Computed values

[GGA-PBEsol] ordered Sc0.25In0.25Ga0.5N (P3m1), 4.5 GPa: lowest optical-branch frequency at the BZ center (negative for an imaginary mode) = 73.18 1/cm, isotropic average of the lattice thermal conductivity tensor at 300 K = 50.23 W/(m K), κL (⊥ c, 300 K) = 62.49 W/(m K), c-axis lattice thermal conductivity at 300 K = 25.70 W/(m K), lattice thermal conductivity (κxx + κyy + κzz)/3 at 300 K with one isotope per element = 52.54 W/(m K)